First-principles data

When the reaction SiH3CH3* → SiH2CH3* + H* on Si-terminated C54-TiSi2(111) precovered with 1.7 C6H6 per nm² (1.82 nm² cell) is calculated with optB88-vdW//rev-vdW-DF2 (remark: the same calculation in rev-vdW-DF2 missed its lab check on clean surfaces' barriers; it binds differently on the clean surface; the clean surface's cell may differ in width; the clean surface's value is doubtful), the TS energy shift, covered minus clean surface, gas-referenced is -0.08 eV.

We ran LAK on r2SCAN geometries on an O atom (bonded to 1 In and 3 Zn; 3.36 Å from the defect) at an O vacancy (charge 0; the missing O was bonded to 2 In and 2 Zn; nearest metals In at 1.5 Å, Zn at 2.0 Å, In at 2.5 Å, Zn at 2.5 Å and Zn at 3.3 Å) in amorphous In-Zn oxide (In:Zn = 1:5) (remark: such values missed their lab check; a learned potential made the glass; includes a lasting rearrangement of the glass) and found that its ¹⁷O quadrupolar coupling constant C_Q is -1.63 MHz.

When the band of the O-H stretch of OH bonded to Si (one mode per cell) at the reacting site before the step O-Hf(C5H5)(OH)2* + H2O → O-Hf(OH)3* + CpH (earlier: HfCp(NMe2)3 binds at O-H and loses NMe2 as HNMe2, then H2O replaces the grafted group's NMe2 with OH, releasing HNMe2 (twice)) on hydroxylated (101) face of α-cristobalite SiO₂ with 4.9 OH nm⁻² present as single silanols (1.6 nm² supercell) is calculated with r2SCAN+rVV10, the average length of the bonds undergoing the stretching vibration is 0.964 angstrom and the bond-projected interatomic force constant in Cartesian coordinates is 49.0 eV/Å².

When an O atom (neighbours Ga at 1.88 Å (which has 4 O), Zn at 1.92 Å (3 O), In at 2.06 Å (4 O); 2.83 Å from the defect) at an O vacancy (charge +2; the missing O was bonded to 2 In and 1 Zn; nearest metals In at 2.2 Å, In at 2.3 Å, Zn at 2.5 Å, Zn at 2.9 Å and Ga at 3.5 Å) in In-Ga-Zn oxide (amorphous, 2:1:2 metal atomic ratio) (1 eV broadening applied, energy calibrant: measured ZnO peak) is calculated with r2SCAN with a full core hole (remark: such values missed their lab check; a learned potential made the glass), the onset energy of the oxygen K-edge NEXAFS spectrum at the 0.25 Mb level is 532.14 eV, the centroid energy of the O K-edge absorption spectrum between 528 and 548 eV is 538.25 eV, the location of the 1st of 2 maxima in the O K-edge absorption cross-section is 535.6 eV and the absorption peak position E_peak at the O K edge (peak 2 of 2) is 545.8 eV.

When SiHF(CH₃)₂ + HF → SiHF₂CH₃ + CH₄ (gas-phase protonolysis) is calculated with PW6B95-D3(BJ)//ωB97X-D3(BJ), the enthalpy change from reactants to products at 298 K is -154.0 kJ mol⁻¹.

When Co(CH₂CHCH₂)(CO)₃ adsorbed on the N(CH₃)₂-precovered (2.6 nm⁻²), Co/Si-terminated CoSi(100) surface (1.56 nm² surface supercell) is calculated with rev-vdW-DF2 (remark: an adsorbed state may be short-lived), the adsorbate net charge from Bader charge analysis is -1.05 e, the change in work function due to adsorption is 0.05 eV and the highest harmonic vibrational frequency of the adsorbate is 3134 cm^-1.

When BCl3 adsorbed on bare monoclinic ZrO2(001) (coverage 0.93 per nm², reacted: split into BCl2 (on O and Zr) and Cl (on Zr), 1 B-Cl bond opened) is calculated with RPBE-D3//r2SCAN+rVV10 (remark: not checked against measurements; the surface is metastable, as it has a lower form; other products may be lower), the ΔE_ads, reactive, from the gas phase (exothermic < 0) is -3.34 eV.

We ran r2SCAN molecular dynamics on one impact of a neutral 50 eV Ar atom on pristine TiN(100) (incident at 55° from the normal, on a line that passes 1.89 Å from N at the top and 1.72 Å from Ti 0.2 Å below the top, slab at 0 K, depths below the host's highest atom, negative above it) (remark: one trajectory, not a mean) and found that its Ek(projectile) at t = 0.8 fs is 50.03 eV, its Ek(projectile) at t = 5 fs is 49.98 eV, its Ek(projectile) at t = 9.2 fs is 49.95 eV, its Ek(projectile) at t = 13.4 fs is 49.85 eV, its Ek(projectile) at t = 17.6 fs is 49.40 eV and its Ek(projectile) at t = 21.8 fs is 48.18 eV.

When the reaction Hf(OCH3)* + F* + Si(CH3)3(OCH3)(g) → Hf(OCH3)2* + SiF(CH3)3(g) at the added Hf atom (originally bonded to 6 F) on HfF₄(100) surface with one added formula unit of HfF₄ (surface unit cell of 1.52 nm²) is calculated with RPBE//r2SCAN+rVV10 (remark: not checked against measurements), the ligand uptake energy (negative = exothermic) is -0.14 eV.

We ran r2SCAN + Kubo-Greenwood on PBEsol geometries on a random distribution of interstitial carbon in orthorhombic TiSi (space group Pnma) (defect-to-lattice-site ratio 6.2:100, frozen ions, orientationally averaged) (remark: not checked against measurements; may be somewhat high, as the method gives the perfect crystal a resistivity too; the host has few or slow carriers, so it may be off severalfold; the interstitials may not be on their most stable site) and found that its electrical resistivity in the T → 0 limit is 133 μΩ-cm and its concentration-normalised residual resistivity of the defects is 21 μΩ cm per % of sites.

When the aqueous-phase deprotonation step [Mg(C₃H₂O₄)(H₂O)₄] → [Mg(C₃H₂O₄)(OH)(H₂O)₃]⁻ + H⁺ (ligand, in any protonation state: malonate) is calculated with LC-ωPBE-D3(BJ)/SMD//B3LYP-D4 with no outer waters and a literature proton hydration energy (remark: the same calculation in ωB97M-V/SMD missed its lab check; the method's mean absolute error on like measurements is 4.1 log units), the acidity constant pK_a at 25 °C is 17.0.

When a surface O atom (bonded to Hf, and to Si of the adsorbate; accepting an H bond from O; 1.1 Å below the adsorbate-free surface's top heavy atom) beside reacted SiMeCl3 (split into CH3Cl2Si (on O) and Cl (on Hf)) on amorphous HfO₂ surface with OH at an areal density of 6.7 nm⁻² (θ = 0.84 nm⁻²) is calculated with HSE06 ΔSCF on r2SCAN+rVV10 geometries (remark: its lab check passed, but had no case like this; one small patch, and a learned potential made the glass; other products may be lower), the EB(O 1s) (adsorbate-free surface E_vac = 0, calibrated to one experimental line) is 535.94 eV and the XPS chemical shift of O 1s from the substrate component is 1.59 eV.

When the ligand transfer F* + AlCl(CH3)2 → CH3* + AlFCl(CH3), which hands CH3 to a top Hf atom (originally bonded to 6 F; already with 2 CH3 in place of as many F) on (100) HfF₄ (surface unit cell of 1.52 nm²) is calculated with r2SCAN+rVV10 (remark: this method missed its lab check on barriers; a lower path may exist; other bonds change too; the barrier may be largely the molecule's release from another site), the backward barrier from the adsorbed product state is 1.18 eV.

When the silicon nitride wet-etch step in which H2O cleaves the Si-N bond of the model cluster SiF₃-N(SiH₃)₂ in aqueous solution (cluster-continuum, 1 added explicit waters, pure H2O, addition–elimination via an adduct) is calculated with ωB97M-V/C-PCM//B3LYP-D4 (remark: this method missed its lab check; the change with temperature is unreliable; ωB97M-V's Si-N barriers are far below those from measured etch rates), the log10 of the per-bond transition state theory rate in s⁻¹ at 80 °C in pure H2O is 0.6 and the log10 of the per-bond transition state theory rate in s⁻¹ at 160 °C in pure H2O is 1.3.

When the fourth transition state in the aqueous cleavage of the Si-N bond of Si(NH2)(OH)2-N(SiH3)2 (a cluster model of silicon nitride) by F⁻ with NH4⁺ (3 further explicit waters, etchant at 1 mol/L, its parts already together, associative path; at this point: Si-N breaks) is calculated with ωB97M-V/SMD//B3LYP-D4, the Wiberg bond index of the Si–N bond to the leaving group is 0.16, the IAO charge on the central Si atom is 1.85 e and the IAO-derived partial atomic charge on the N being displaced is -1.14 e.

When SiH₂I₂ + HBr → SiHBrI₂ + H₂ (gas-phase protonolysis) is calculated with ωB97M-V//ωB97X-D3(BJ) (remark: this method missed its lab check on activation energies), the ΔH‡ (298 K, singlet path, vs. separated reactants) is 154.8 kJ mol⁻¹.

We ran HSE06 on r2SCAN geometries on a Ga atom (bonded to 4 O; 3.26 Å from the defect) at an O vacancy holding two H (charge +2; as one H on metal and a hydroxyl; the missing O was bonded to 3 Ga; nearest metals Ga at 1.8 Å, Ga at 1.8 Å, Ga at 2.3 Å, Ga at 2.9 Å and Ga at 3.3 Å) in amorphous-phase Ga₂O₃ (remark: such values missed their lab check; a learned potential made the glass) and found that its ⁷¹Ga QCC (C_Q) is 15.0 MHz.

We ran rev-vdW-DF2 on the reaction Cu(hfac)(vtms)* → Cu(CF3C(O)CC(CF3)O)(vtms)* + H* on Al-terminated θ-CuAl2(001) precovered with 1.6 CH3CH(CH2)CH3 per nm² (1.83 nm² cell, hfac: hexafluoroacetylacetonate, vtms: vinyltrimethylsilane, SiC5H12) (remark: the layer has a lower arrangement that the search missed) and found that its C-H separation at the saddle point for the dissociating bond is 1.76 angstrom, its ν‡ (magnitude of the imaginary frequency, fixed slab) is 1071 cm^-1, its net Bader charge of the adsorbate at the transition state is -3.53 e and its zero-point energy correction to the forward activation energy is -0.24 eV.

We ran PBEsol on HSE06 geometries on F on O's site next to Ge on La's site in hexagonal La2O3 (space group P-3m1) (charge -1, spin 1/2, on the O site with 4 La at a mean 2.39 Å, about C1 symmetry, nucleus: O with 1 Ge at 1.93 Å and 3 La at 2.37 to 2.56 Å, 1.93 Å from the atom with the most spin) (remark: this charge is never the stable one) and found that its isotropic hyperfine parameter a for ¹⁷O is -3.54 MHz, its ¹⁷O dipolar hyperfine coupling T (A∥ = a_iso + 2T) is -9.45 MHz, its CQ(¹⁷O) is -2.47 MHz and its local spin population from Voronoi analysis is 0.071 electrons.

We ran DD-PBE0 on F on O's site in amorphous Ga-Zn oxide (Ga:Zn = 5:1) (mean over sites, Fermi level at the conduction band minimum, against ½F2 and ½O2) (remark: a learned potential made the glass; not checked against measurements) and found that its formation energy in charge state +1 is 0.65 eV and its formation energy in charge state -1 is -0.23 eV.

When an N atom (bonded to 1 H at 1.01 Å and 3 Ga at 1.93 to 1.95 Å; bonded to the added H; 0.9 Å into the GaN from the interface at the N face (000-1) of GaN) at interstitial H (charge +1; 0.1 Å into the amorphous SiO2 from the interface at the N face (000-1) of GaN) in a stack of SiO2 on the polar faces of GaN is calculated with r2SCAN ΔSCF on HSE06 geometries (remark: atoms' shifts narrowly missed their lab check; one small model of the interface), the N 1s core-level shift relative to the mean binding energy inside defect-free GaN is 1.16 eV.

We ran r2SCAN+rVV10 on the reaction Sn-O + NH3 → Sn-NH2 + H-O of one molecule with one Sn-O bond in vitreous SnO₂ (site selected for a low-lying product state, Sn–O distance 2.04 Å, first shell of 6 O for the attacked Sn and 2 Sn for the leaving O, Sn–O–Sn = 141°) (remark: a learned potential made the glass; other bonds change too) and found that its ZPVE contribution to the reactant-complex energy (w.r.t. the infinitely separated molecule and glass) is 0.14 eV and its ZPE correction to ΔE_rxn (relative to the separated gas molecule and glass) is 0.15 eV.

When the aqueous cleavage of the Si-N bond of Si(NH2)(OH)2-N(SiH3)2 (a cluster model of silicon nitride) by HO2⁻ (keeping its O-O bond) (3 further explicit waters, etchant at 1 mol/L, associative path) is calculated with LC-ωPBE-D3(BJ)/SMD//B3LYP-D4 (remark: this method missed its lab check; the change with temperature is unreliable; ωB97M-V's Si-N barriers are far below those from measured etch rates), the log10 of the per-bond transition state theory rate in s⁻¹ at 80 °C in 1 M etchant is 4.2.

We ran DFT (r2SCAN) on orthorhombic Mo₂C (space group Pbcn) (ζ-Fe₂N prototype, lattice axes ordered a < c < b, tensile loading along [010], transverse and shear stresses relaxed) and found that its lateral strain normal to both the tensile axis and [100] at 1% elongation is -0.2 %, its lateral strain normal to both the tensile axis and [100] at 2.5% elongation is -0.4 %, its lateral strain normal to both the tensile axis and [100] at 5% elongation is -0.8 %, its lateral strain normal to both the tensile axis and [100] at 7.5% elongation is -1.2 % and its lateral strain normal to both the tensile axis and [100] at 10% elongation is -1.7 %.